DFT results

## atomic H on Si-terminated tetragonal MoSi$_{2}$(112) with 4.8 H per nm² preadsorbed, surface cell area 1.65 nm²
rev-vdW-DF2 results
d$_{min}$(H–Mo), adsorbate H to surface Mo: 1.76 Å
d$_{min}$(H–Si), adsorbate H to surface Si: 1.87 Å